Calculations on a neutral V_Ba center (site 1 of 2) in Ba3Nb2TiO9 (P-3m1, #164) (30-atom supercell, elemental reference states) with r2SCAN yield an E_f of 3.75 eV.

Calculations on a Cr_Ti center (site 1 of 2) in 6H-BaTiO3 (1/6 substitution) with N12-SX yield a computed HOMO-LUMO gap of 1.978 eV, a M_tot per cell of 2 Bohr magnetons and a largest on-site spin moment of 1.828 Bohr magnetons.

With mBEEF, we obtain for a neutral Te_W center (site 2 of 2) in W2CrSe4Te2 (P3m1, #156) (36-atom supercell, elemental reference states) (remark: doubtful: it includes the strain energy of another functional's geometry) an E_f of 4.09 eV.

With PBEsol, we obtain for LiVF4 (Cmmm) a volume of 10.8 Å3/atom.

Calculations on a Ga_Si center in GdIr2Si2 (I4/mmm, #139) (1/10 substitution) with PBEsol (remark: not the ground state) yield an energy of substitution of 0.84 eV.

Calculations on Zr4VCN4(1 1 0) (I4mm, #107) (6.8 Å thick film) with PBEsol+DMFT yield a computed electronic band gap of 0.00 eV.

Calculations on a Ga_Si center in La2RhSi3 (P6/mmm, #191) (1/12 substitution) with LDA yield a density of states N(E) averaged over approximately EF ± 0.4 eV of 0.521 states/eV per atom.

Calculations on RhCu5(1 1 0) (P4/mmm, #123) (11.0 Å thick film) with PBEsol yield a γ_surf of 1.97 J/m^2.

Calculations on Ba3MnSb2O6(10-10) (P-3m1, #164) (15.0 Å thick film) with PBEsol+DMFT yield a maximum long-time d-shell magnetic moment in the paramagnetic phase of 4.672 Bohr magnetons and a maximum short-time (τ = 0) d-shell moment of 4.709 Bohr magnetons.

Calculations on La3Ru2Cu4 (C2/m) with PET-MAD-S 1.6 (machine-learned potential) yield a formation energy of -0.11 eV per atom.

Calculations on TiAl12 (Im-3, #204) with PBEsol (remark: without LO-TO splitting) yield a highest optical phonon frequency at Γ of 323 cm⁻¹.

With r2SCAN, we obtain for MgCd3SeSTe2 (Cm) an electron effective mass of 0.13 mₑ.

With PBEsol+D4, we obtain for CaAl4(1 0 0) (I4/mmm, #139) (4.3 Å thick film) a work function of 3.98 eV.

With r2SCAN, we obtain for MnPdGa2 (P4/mmm, #123) a density of states N(E) averaged over approximately EF ± 0.2 eV of 0.457 states/eV per atom, a mean magnitude of the group velocity on the Fermi surface of 4.776 10⁵ m/s, a spin polarization near the Fermi level of 21.34 % and a largest on-site spin moment of 3.047 Bohr magnetons.

Calculations on a P_S center (site 2 of 3) in Sc6SeS5 (C2/m, #12) (1/20 substitution) with LDA yield a density of states N(E) averaged over approximately EF ± 0.4 eV of 0.525 states/eV per atom.

With r2SCAN, we obtain for YZr3C2S2 (P3m1, #156) a density of states N(E) averaged over approximately EF ± 0.4 eV of 0.293 states/eV per atom.

With r²SCAN+SOC, we obtain for ScZrZn2(1 1 0) (Fm-3m, #225) (7.0 Å thick film) a γ_surf of 1.58 J/m^2.

Calculations on Bi substituting for Zn (site 1 of 2) in MgCdZn2Se4 (P3m1) (1 in 8) with HSE06 yield a computed maximum gap around the Fermi energy of 0.794 eV, a computed HOMO-LUMO gap of 0.199 eV, a M_tot per cell of 1 Bohr magnetons and a largest on-site spin moment of 0.330 Bohr magnetons.

With r2SCAN, we obtain for a neutral V_Al center in ordered In0.5Al0.5P0.5Sb0.5 (Pmc2_1, #26) (32-atom host supercell) a mean radial shift ⟨Δr⟩ of the defect's first neighbours (negative if inward) of -0.191 Å and a largest displacement of a host atom of 0.435 Å.

With r2SCAN, we obtain for a neutral H vacancy (1-fold site) in K3MnH5 (I4/mcm) (36-atom cell, from the pure elements) (remark: not the ground state) an E_f of 1.29 eV.

With MVS, we obtain for a Sn_Cr center (site 1 of 2) in CaCr2HfO6 (R3, #146) (1/8 substitution) a M_tot per cell of 4 Bohr magnetons and a largest on-site spin moment of 3.084 Bohr magnetons.

With MS1, we obtain for Fe substituting for In in delafossite AgInO2 (R-3m) (14.3% Fe) a computed HOMO-LUMO gap of 0.000 eV.

Calculations on a Mg_Cu center (site 1 of 2) in ordered CuIn0.5Al0.5O2 (Pmma, #51) (1/8 substitution) with mBEEF (remark: doubtful: it includes the strain energy of another functional's geometry) yield an energy of substitution of -0.98 eV.

With HSE06, we obtain for CaIrO4(0 1 0) (P2_1/c, #14) (7.7 Å thick film) (remark: doubtful: this k-mesh is coarse for a metal) an electron affinity (EA) of 4.90 eV.